DFT-PBEsol run on Mo4IrPt3 (Amm2) finished: resistivity at 300 K = 16.0 μΩ cm
PET-OMat-S (machine-learned potential) run on ordered Ru5Si0.5Ge0.5 (C2/m) finished: shear modulus (Hill average) = 88.27 GPa, Young's modulus (Hill average) = 237.2 GPa, highest zone-centre vibration of the computed cell = 245.0 cm⁻¹, Poisson's ratio (Hill average) = 0.344, longitudinal speed of sound in a polycrystal = 5.780 km/s, transverse speed of sound in a polycrystal = 2.822 km/s
HSEsol run on Sc3RuAg2 (P4/mmm), +1% strain applied along the [001] axis finished: lowest optical phonon at the zone centre (negative if imaginary) = 78.85 cm⁻¹
DFT-HSE06 run on CsCl-type RuSi (Pm-3m), +2.25% shear strain between [110] and [001] finished: density of states within about 0.2 eV of the Fermi level = 0.127 states/eV per atom, energy relative to the unstrained cell = 1.691 meV/atom, shear stress = 2.008 GPa